DFT results

r²SCAN predicts that AgTiF6 (space group P-1, #2) has a density of 4.04 g/cm³, an energy above competing phases of -6 meV/atom and a cohesive energy of 4.37 eV/atom.